Task: estimate the PBE+D3(BJ) result for trigonal Mo2V2S5Se3 (P3m1).
Answer: density of states within about 0.4 eV of the Fermi level 0.268 states/eV per atom, spin polarisation near the Fermi level -18.54 % and largest spin moment on one atom 0.754 μB

Task: estimate the r²SCAN result for a 2D sheet of monoclinic In6Te3Se2S (Cm) (1L) (remark: doubtful).
Answer: ionization potential 5.47 eV

Q: What does optB88-vdW give for Nb substituting for Hf (site 1 of 2) in D024 HfPt3 (P63/mmc) (1 in 8) (remark: doubtful: it includes the strain energy of another functional's geometry)?
A: The substitution energy is 2.20 eV.

Task: estimate the vdW-DF-cx result for the (110) surface of L10 IrV (P4/mmm) (5.8 Å film).
Answer: work function 4.62 eV

Task: estimate the PBEsol result for the (110) surface of WP (I41md) (3.4 Å film).
Answer: work function 4.57 eV

Q: What does MACE-MPA-0 (machine-learned potential) give for In2Al2As3Sb (Amm2)?
A: The shear modulus (Hill average) is 24.43 GPa, the Young's modulus (Hill average) is 64.10 GPa, the highest zone-centre vibration of the computed cell is 318.0 cm⁻¹, the Poisson's ratio (Hill average) is 0.312, the Vickers hardness (empirical estimate) is 3.689 GPa and the longitudinal speed of sound in a polycrystal is 4.358 km/s.

Task: estimate the PET-OMat-S+D3(BJ) (machine-learned potential) result for ε-indium(II) selenide (P-6m2).
Answer: energy of formation -0.49 eV per atom
Experimentally, InSe (phase not stated) has a formation enthalpy of -118 kJ/mol (powder, 298.15 K, uncertainty 13 kJ/mol, auxiliary data not documented, oxygen combustion calorimetry).

Q: What does PBE give for the (10-10) surface of NiZnSn2 (P-3m1) (14.7 Å film)?
A: The mean distance to the nearest neighbour is 2.577 Å, the distance between the film's outermost nuclei is 13.22 Å and the shortest distance between two atoms is 2.525 Å.

Q: What does PBEsol give for the (110) facet of B3 zinc(II) oxide (9.7-Å-thick slab)?
A: The mean distance to the nearest neighbour is 1.925 Å, the distance between the film's outermost nuclei is 8.099 Å and the shortest distance between two atoms is 1.856 Å.

Q: What does PBE give for a neutral Si-on-Cu antisite in Cu2CoSiS4 (I-42m) (32-atom cell) (remark: not the ground state; doubtful)?
A: The density of states within about 0.4 eV of the Fermi level is 0.324 states/eV per atom.

Task: estimate the PBEsol result for the (100) surface of Ga2NAs (Pmn21) (7.1 Å film).
Answer: electron affinity 4.02 eV

Task: estimate the PET-OMAD-S (machine-learned potential) result for orthorhombic osmium diboride.
Answer: energy of formation -0.23 eV per atom

Task: estimate the r²SCAN result for the (001) facet of tetragonal RuO2 (ruthenium oxide) (P42/mnm) (6.2-Å-thick slab).
Answer: mean distance to the nearest neighbour 1.861 Å, distance between the film's outermost nuclei 4.571 Å and shortest distance between two atoms 1.826 Å

Q: What does vdW-DF-C09 give for the (001) facet of monoclinic Si (elemental silicon) (C2/m) (H-terminated 4.7 Å slab)?
A: The ionization potential is 5.29 eV.

Task: estimate the PBEsol result for N substituting for O in α-lithium gallium oxide (R-3m) (1-in-14 replacement).
Answer: substitution energy 5.21 eV

Q: What does PBEsol give for Sn substituting for Bi in RbKTl4Bi2 (R-3m) (12.5% Sn)?
A: The calculated gap between filled and empty levels is 0.000 eV.

Task: estimate the PBE+D3(BJ) result for a 2D sheet of monoclinic Bi4SSeTe4 (C2/m) (2-layer stack).
Answer: cleavage energy 0.43 J/m²

Task: estimate the LDA result for a 2D sheet of WMo2S6.
Answer: ionization potential 6.17 eV

Q: What does r²SCAN give for Ag substituting for Zn (site 2 of 5) in MgZn5O6 (P3m1) (1 in 15) (remark: doubtful)?
A: The net spin moment of the cell is 0.360 μB and the largest spin moment on one atom is 0.098 μB.

Q: What does rev-vdW-DF2 give for a 2D sheet of monoclinic Sn2Pt2S3Se5 (Pm) (2-layer stack) (remark: doubtful)?
A: The electron affinity is 4.82 eV.

Task: estimate the rVV10 result for a neutral Hf vacancy (6-fold site) in trigonal Hf2S2SeTe (P3m1) (supercell size: 24 atoms) (remark: doubtful: the cell, or its vacuum, may be too small for this result).
Answer: density of states within about 0.4 eV of the Fermi level 0.204 states/eV per atom

Q: What does SevenNet-l3i5+D3(BJ) (machine-learned potential) give for monoclinic TiGe2O6 (C2)?
A: The transverse speed of sound in a polycrystal is 2.120 km/s and the elastic Debye temperature is 281.9 K.

Q: What does r²SCAN give for Li4Cl3F (Pm-3m) (remark: doubtful: the cell and its end members may not have kept one structure)?
A: The energy of mixing from LiF and LiCl in the Fm-3m structure is 122.2 meV/atom.

Task: estimate the SevenNet-0 (machine-learned potential) result for the (110) facet of tetragonal MnFe (P4/mmm) (5.1-Å-thick slab).
Answer: surface energy 1.72 J/m²

Task: estimate the PET-MAD-S 1.6 (machine-learned potential) result for rhombohedral Li2RhPtGa4 (R-3m).
Answer: bulk modulus 99 GPa

Task: estimate the PBE+D3(BJ) result for the (001) facet of tetragonal ordered Sn0.5Ge0.5O2 (P-421m) (6.1-Å-thick slab).
Answer: ionization potential 7.81 eV

Q: What does HSE06@PBE give for the (10-10) facet of wurtzite boron nitride (13.2-Å-thick slab)?
A: The calculated band gap is 5.31 eV.
As measured, bulk BN (hexagonal, P63/mmc) has a band gap of 6.0 eV (direct).

Task: estimate the PBEsol result for a neutral Si vacancy in orthorhombic Sr2Ni2SiGe (Pmm2) (24-atom supercell, referenced to the pure elements).
Answer: defect formation energy 2.18 eV

Q: What does rev-vdW-DF2 give for a 2D sheet of vulcanite copper(II) telluride (1L)?
A: The calculated band gap is 0.00 eV.

Q: What does r²SCAN+D3(BJ) give for a 2D sheet of rhombohedral Ti2Te2P (R-3m) (1L)?
A: The mean distance to the nearest neighbour is 2.593 Å, the height between the outermost atoms is 6.282 Å and the lattice constant a is 3.622 Å.

Task: estimate the PBE result for B substituting for Si (4-fold site) in Sn2GeSi3N8 (Imm2) (1 in 6) (remark: doubtful: the moment doesn't fit the electron count, so bands are partly filled on this k-mesh).
Answer: net spin moment of the cell 0.874 μB and largest spin moment on one atom 0.251 μB

Q: What does EAM (force field) give for rhombohedral Pt3Pd2 (R-3m) (remark: without LO-TO splitting)?
A: The top optical phonon is 188 cm⁻¹.